compound	system	functional	remark	core-level Al 2p3/2 binding-energy shift (relative to the substrate's own line) [eV]
bare α-Al2O3(0001)	Al atom (in C2H5Al; bonded to C, and to 3 O of the surface) of reacted AlEt3 (split into C2H5Al (on O) and 2 × C2H5 (on Al)), coverage 0.73 per nm²	PBEsol ΔSCF on r2SCAN+rVV10 geometries	its lab check passed, but had no case like this; other products may be lower	0.13